DFT results

Crystal	Symmetry	Functional	Result
D022-MgAl₃	I4/mmm	DFT-r2SCAN	CIE L* 94; CIELAB a* -1; b* value -1; CIELAB chroma C* 2
triclinic C₉H₁₀ClNO₃S	P-1	r2SCAN+rVV10	⟨V_Bader⟩(C) 9.9 Å^3; ⟨V_Bader⟩(H) 5.8 Å^3; ⟨V_Bader⟩(O) 17.3 Å^3; ⟨V_Bader⟩(N) 13.1 Å^3; ⟨V_Bader⟩(S) 5.8 Å^3; ⟨V_Bader⟩(Cl) 28.7 Å^3
C11H13N2O5PZn	P21	r2SCAN+rVV10	elastic constant C46 -2.3 GPa
CaPdGa11	C2/m	DFT-r2SCAN	R at λ = 450 nm 79 %; R at λ = 550 nm 78 %; R at λ = 633 nm 79 %; R at λ = 650 nm 79 %